First-principles data

α-cristobalite SiO2(101) with 4.9 single silanols per nm², band of the O-H stretch of hydrogen-bonded OH bonded to Si (the lower in wavenumber of 2 such; one mode per cell) at the reacting site after the step O-H* + Hf(OiPr)4 → O-Hf(OiPr)3* + iPrOH, 1.6 nm² cell by PBEsol (remark: not checked against measurements; another conformer than in r2SCAN+rVV10; the product may have lower forms; rough, from few k-points) → IR intensity per cell summed over both in-plane directions 1700 km/mol
bare molybdenum (110) substrate, band of the C-H stretch of CH3 bonded to two Mo and Pt (the 3rd highest in wavenumber of 3 such; one mode per cell) at the reacting site after the step Pt(MeCp)Me3 → Pt(MeCp)Me2* + Me*, 1.1 nm² surface cell by PBEsol (remark: not checked against measurements; other bonds also changed, which the equation doesn't show; the product may have lower forms) → IR intensity per cell with the field normal to the surface 0.0 km/mol
bare Rh(111), band of the up-and-down vibration of H bonded to three Rh (one mode per cell) at the reacting site before the step F* + H* → HF (earlier: HF dissociates at a bond to H), 1.0 nm² cell by r²SCAN+rVV10 (remark: not checked against measurements) → IR intensity per cell with the field normal to the surface 0.4 km/mol
2×1-reconstructed (100) face of silicon with one hydrogen atom chemisorbed on every dimer atom, band of the C-H stretch of CH bonded to two C (4 modes per cell) at the reacting site after the step Si-H* + CoCp2 → Si-C5H5* + CoH(C5H5), 1.2 nm² surface cell by PBEsol (remark: not checked against measurements; the product may have lower forms) → IR intensity per cell with the field normal to the surface 1.0 km/mol
hydroxylated hexagonal La2O3(0001), with 10.0 OH per nm², band of the Hf-O stretch of O bonded to Hf and three La (mixed with the La-O stretch of O bonded to Hf and three La; one mode per cell) at the reacting site after the step O-H* + HfCl4 → O-HfCl3* + HCl, 1.2 nm² cell by r²SCAN+rVV10 (remark: not checked against measurements; one of several forms of this termination; the product may have lower forms) → IR intensity per cell with the field normal to the surface 88 km/mol
O/Ru(0001) at θ = 1/4 ML, hcp hollow sites, (2×2), band of the symmetric Ru-C stretch of CH bonded to two C and Ru (one mode per cell) at the reacting site after the step RuCp2 → Ru(C5H5)* + C5H5*, 1.0 nm² surface cell by PBEsol (remark: not checked against measurements; the product may have lower forms) → IR intensity per cell with the field normal to the surface 3.7 km/mol
β-Si3N4(0001) with 6.0 NH2 and 6.0 NH per nm², band of the C-C stretch of CH3 bonded to C (mixed with the N-C stretch of CH3 bonded to N; one mode per cell) at the reacting site after the step N-Hf(NH2)(NEtMe)2* + NH3 → N-Hf(NH2)2(NEtMe)* + HNEtMe (earlier: Hf(NEtMe)4 binds at N-H and loses NEtMe as HNEtMe, then NH3 replaces the grafted group's NEtMe with NH2, releasing HNEtMe), 1.5 nm² cell by PBEsol (remark: not checked against measurements; the product may have lower forms; rough, from few k-points) → IR intensity per cell summed over both in-plane directions 41 km/mol
amorphous HfO2 with 6.7 OH/nm², band of the Mo-O stretch of O bonded to Mo (one mode per cell) at the reacting site after the step O-H* + MoO2Cl2 → O-MoO2Cl* + HCl, 1.2 nm² surface cell by rev-vdW-DF2 (remark: not checked against measurements; one small patch, and a learned potential made the glass; the product may have lower forms) → IR intensity per cell with the field normal to the surface 86 km/mol
amorphous InGaZnO4 with 6.9 OH/nm², band of the bend of OH bonded to two Zn (mixed with the bend of OH bonded to Ga and In; the lower in wavenumber of 2 such; one mode per cell) at the reacting site after the step O-H* + O-WF5* → (O)2WF4* + HF (earlier: WF6 binds at O-H and loses F as HF), 1.2 nm² surface cell by PBEsol (remark: not checked against measurements; one small patch, and a learned potential made the glass; the product may have lower forms) → IR intensity per cell with the field normal to the surface 0.4 km/mol
hydroxylated (0001) surface of α-Al2O3 at a bridging OH coverage of 15.3 nm⁻², band of the bend of OH bonded to two Al and Ru (the lower in wavenumber of 2 such; one mode per cell) at the reacting site after the step Ru(dmbd)(CO)3 → Ru(dmbd)(CO)2* + CO (dmbd = 2,3-dimethylbutadiene), 1.4 nm² surface cell by rev-vdW-DF2 (remark: not checked against measurements; the product may have lower forms) → IR intensity per cell with the field normal to the surface 0.1 km/mol
bare SnO2(110) in the rutile structure, band of the Hf-Cl stretch of Cl bonded to Hf (one mode per cell) at the reacting site after the step HfCl4 → HfCl3* + Cl*, 1.3 nm² surface cell by PBEsol (remark: not checked against measurements; the product may have lower forms) → IR intensity per cell with the field normal to the surface 33 km/mol